* AgCu2I4 [P-42m]: HSE06 (remark: without LO-TO splitting) top zone-centre optical mode 147 cm-1
* Sn7C [Pm]: r²SCAN (remark: without LO-TO splitting) top zone-centre optical mode 523 cm-1